According to r2SCAN, Ra2FeMoO6 in P-6m2, no. 187 has a maximum local magnetic moment of 3.60 μ_B, a volume magnetization μ_0M of 0.31 T, an unsigned degree of spin polarisation at E_F of 100 % and a min(E_non-FM) − E_FM of 15 meV per magnetic atom.